DFT results

Calculations on Cd₆Hg₂MgZnTe₁₀ (space group No. 6) ((001) plane strained biaxially by -2%) with PET-MAD-S 1.6 (machine-learned potential) yield a volume of 33.6 Å³/atom. Calculations on MgAl (space group No. 221) with SCAN yield a volume of 19.4 Å³/atom.